rhombohedral TiTa2NbMo4 (R-3m), neutral Ti antisite on the Ta site, 32-atom cell
functional: HSE03
density of states within about 0.4 eV of the Fermi level: 0.942 states/eV per atom

monoclinic Ba2CaAg2S4 (C2/m), neutral vacant Ag site, 36-atom cell, from the pure elements
functional: PET-MAD-S 1.6+D3(BJ) (machine-learned potential)
formation energy: 0.55 eV

orthorhombic In2Au6SnSb (Pmm2)
functional: r2SCAN
mean distance from Sb to its 8 nearest neighbours: 2.986 Å

CdHgZn2Te4 (P-4m2), Sb substituting for Hg, 1 in 4
functional: r2SCAN
calculated widest gap near the Fermi level: 0.691 eV
calculated gap between filled and empty levels: 0.000 eV

trigonal barium cuprate (P3121), neutral vacant O site, 36-atom cell, from the pure elements
functional: r²SCAN+D3(BJ)
formation energy: 2.18 eV

trigonal KAgRuF6 (P312)
functional: HSE06
remark: doubtful: the cell's symmetry or starting geometry may have kept it from a lower structure
calculated widest gap near the Fermi level: 2.365 eV
calculated gap between filled and empty levels: 2.365 eV
largest spin moment on one atom: 1.401 μB

tetragonal TaCo4Ga3 (I4/mmm), (100) surface, 10.2 Å film
functional: HISS
density of states within about 0.2 eV of the Fermi level: 0.232 states/eV per atom
spin polarisation near the Fermi level: 10.30 %
largest spin moment on one atom: 1.793 μB

monoclinic TiSi3C4 (Cm), (010) surface, 4.7 Å film
functional: HSE06
calculated band gap: 0.88 eV